DFT results

Formula, Space group, System, Method, Mean screening shift of Mg 2p3/2 [eV]
MgCdTeSe, R3m, element: Mg, DFT (r2SCAN), 1.21
MgHgTeSe, R3m, element: Mg, DFT (r2SCAN), 1.09